Calculated properties

RhRu5 (R32) / HSE06 / calculated energy band gap 0.00 eV